{"formula": "B1 Cu3 S4", "sg": "I-42m", "xc": "DFT (PBEsol)", "density of states within about 0.2 eV of the Fermi level [states/eV per atom]": 0.586, "shear modulus (Hill average) [GPa]": 37.73, "Young's modulus (Hill average) [GPa]": 101.5, "elastic constant C11 [GPa]": 138.3, "elastic constant C12 [GPa]": 98.25, "elastic constant C13 [GPa]": 89.69}
{"formula": "Al2 Fe3 Ga1", "sg": "P4/mmm", "case": "-3.6% biaxial strain parallel to (001)", "xc": "DFT (r2SCAN)", "density of states within about 0.2 eV of the Fermi level [states/eV per atom]": 0.615, "spin polarisation near the Fermi level [%]": -45.84, "largest spin moment on one atom [μB]": 2.713, "energy relative to the unstrained cell [meV/atom]": 1.784, "mean in-plane stress, positive in tension [GPa]": 7.720}
{"formula": "Cr1 Ni2 Pt2", "sg": "C2/m", "case": "keeping the WPt2Ni2 lattice", "xc": "DFT (r2SCAN)", "density of states within about 0.2 eV of the Fermi level [states/eV per atom]": 1.266, "spin polarisation near the Fermi level [%]": 8.41, "largest spin moment on one atom [μB]": 2.997}
{"formula": "Ag2 La1 Sb2 Zr1", "sg": "P-3m1", "xc": "DFT (r2SCAN)", "density of states within about 0.2 eV of the Fermi level [states/eV per atom]": 0.489, "Drude plasma energy (mean over directions) [eV]": 3.078, "Drude plasma energy (in the basal plane) [eV]": 2.727, "Drude plasma energy (along c) [eV]": 3.681, "resistivity times mean free path, ρλ (mean over directions) [10⁻¹⁶ Ω m²]": 22.52, "resistivity times mean free path, ρλ (in the basal plane) [10⁻¹⁶ Ω m²]": 29.81}
{"formula": "Al1 Pd3 Pt4", "sg": "I4/mmm", "xc": "AM05", "density of states within about 0.2 eV of the Fermi level [states/eV per atom]": 1.098}
{"formula": "Ag4 Sc1 Y1", "sg": "C2/m", "case": "+0.5% biaxial strain parallel to (010)", "xc": "DFT (r2SCAN)", "density of states within about 0.2 eV of the Fermi level [states/eV per atom]": 0.383, "energy relative to the unstrained cell [meV/atom]": 0.319, "mean in-plane stress, positive in tension [GPa]": 0.553}
{"formula": "Mo1 N1", "sg": "P6_3/mmc", "case": "uniaxial strain ε = +1.5% along [0001]", "xc": "MS2", "density of states within about 0.2 eV of the Fermi level [states/eV per atom]": 0.352, "energy relative to the unstrained cell [meV/atom]": 4.584, "uniaxial stress, positive in tension [GPa]": 10.05}
{"formula": "Ge1 Si3 Ta1 W1", "sg": "P4mm", "case": "+0.8% biaxial strain parallel to (100)", "xc": "DFT (r2SCAN)", "density of states within about 0.2 eV of the Fermi level [states/eV per atom]": 0.219, "energy relative to the unstrained cell [meV/atom]": 2.087, "mean in-plane stress, positive in tension [GPa]": 3.055}
{"formula": "orthorhombic SrCuO2", "case": "-1% biaxial strain parallel to (010)", "xc": "hybrid DFT (HSE06)", "remark": "doubtful: a missing or small moment may come from starting with too little spin, or none", "density of states within about 0.2 eV of the Fermi level [states/eV per atom]": 0.129}
{"formula": "Hf2 N1 Pd1", "sg": "R-3m", "xc": "HSE12+SOC", "density of states within about 0.2 eV of the Fermi level [states/eV per atom]": 0.394, "mean Fermi velocity [10⁵ m/s]": 5.526}
{"formula": "SrNiZnAl2", "sg": "I4mm", "case": "on the lattice of SrPtZnAl2", "xc": "SCAN", "density of states within about 0.2 eV of the Fermi level [states/eV per atom]": 0.597}
{"formula": "Au4 Bi2 P1 Sb1", "sg": "I-4", "xc": "hybrid DFT (HSE06)", "density of states within about 0.2 eV of the Fermi level [states/eV per atom]": 0.373}
{"formula": "B1 Nb2", "sg": "R-3m", "xc": "DFT (PBEsol)", "density of states within about 0.2 eV of the Fermi level [states/eV per atom]": 1.028}
{"formula": "Pt1 Rh2", "sg": "I4/mmm", "xc": "SCAN", "density of states within about 0.2 eV of the Fermi level [states/eV per atom]": 1.445, "mean Fermi velocity [10⁵ m/s]": 4.620}
{"formula": "WRu3Si4", "sg": "R3", "case": "+0.75% shear strain between [11-20] and [1-100]", "xc": "hybrid DFT (HSE06)", "density of states within about 0.2 eV of the Fermi level [states/eV per atom]": 0.324, "energy relative to the unstrained cell [meV/atom]": 0.320, "shear stress [GPa]": 1.027}
{"formula": "Ir2NiAg2", "sg": "R-3m", "xc": "DFT (r2SCAN)", "density of states within about 0.2 eV of the Fermi level [states/eV per atom]": 0.865, "spin polarisation near the Fermi level [%]": -23.25, "largest spin moment on one atom [μB]": 0.602}